Calculated properties

We ran DFT-PBE on the (010) surface of Si2P2O (Cmc21) (9.5 Å film) and found that its electron affinity χ is 4.17 eV.
When the (110) surface of GeSi3 (Cmcm) (12.7 Å film, hydrogen-capped) is calculated with DFT (r2SCAN), the electron affinity χ is 3.68 eV.
We ran r2SCAN+rVV10 on a sheet of GeSb2Te4 (R3m) (1 layer) (remark: doubtful) and found that its electron affinity χ is 4.16 eV.
When rock-salt MgSe (001) (8.2 Å film) is calculated with DFT (r2SCAN), the electron affinity χ is 3.12 eV.
We ran DFT-PBE on the (11-20) surface of Al2CTe (R3m) (7.2 Å film) and found that its electron affinity χ is 3.86 eV.
When a sheet of GeSSe (P3m1) (1 layer) is calculated with PBE+D3(BJ) (remark: doubtful), the electron affinity χ is 5.48 eV.
When ordered Hf0.5Ti0.5O2 (100) (C2/m) (10.2 Å film) is calculated with DFT-PBE, the electron affinity χ is 3.74 eV.
When Ge (001) (P43212) (9.0 Å film, hydrogen-capped) is calculated with hybrid DFT (HSE06), the electron affinity χ is 3.55 eV.
We ran PBE+D3(BJ) on a neutral Ge vacancy in a sheet of GeSe2 (36-atom cell) and found that its electron affinity χ is 4.65 eV.
We ran DFT-PBEsol on ordered InAs0.5Sb0.5 (11-20) (P3m1) (8.9 Å film) and found that its electron affinity χ is 3.96 eV.
When SrCaTi2O6 (100) (I-42m) (8.1 Å film) is calculated with DFT-PBEsol, the electron affinity χ is 3.75 eV.
We ran DFT-PBE on Mg4Zn3O7 (100) (C2/m) (9.5 Å film) and found that its electron affinity χ is 2.85 eV.